hexagonal Na3Sb (P63/mmc) was studied in optB86b-vdW, where its computed band gap Eg equals 0.5 eV. As measured, it has a band gap of 1.1 eV (α).